formula	symmetry	theory	result
Sc3CBi	Cmcm, #63	r2SCAN	nearest-neighbour Sc–C distance 2.30 angstrom; nearest-neighbour Sc–Bi distance 3.09 angstrom
Ba2EuReO6	Fm-3m, #225	r2SCAN	local magnetic moment on Eu 6.29 Bohr magnetons; local magnetic moment on Re 0.68 Bohr magnetons